According to r2SCAN, Sr9Ca17BeO27 (space group R3m) has a total magnetic moment per atom of 0.0 μ_B/atom.
At the r2SCAN level, Ga3Au6Sr2 (space group R-3c, no. 167) shows a bulk modulus of 89 GPa.
According to r2SCAN, half-Heusler TbNiSb (space group F-43m) has a ρ of 8.88 g/cc and an energy relative to the most stable decomposition products of -76 meV atom⁻¹.
According to r2SCAN, a neutral silicon vacancy in V2SiC (space group P6_3/mmc, no. 194) (at the Si-rich extreme) has an E_f of 1.2 eV.